Simulation summary

β-gallium oxide, interstitial Si atom, +4 charge state, 1 × 10²⁰ defects per cm³, excluding scattering by free carriers, isotropic average by HSE06 (partly with r²SCAN force constants) + T-matrix and Boltzmann transport (remark: the same calculation in r2SCAN missed its lab check on dopants that give free carriers; the defect's scattering is probably a little low; rough, as a distortion around the defect is nearly unstable) => lattice thermal conductivity at 200 K 10.9 W/(m K), lattice thermal conductivity at 400 K 6.86 W/(m K), lattice thermal conductivity at 600 K 5.19 W/(m K)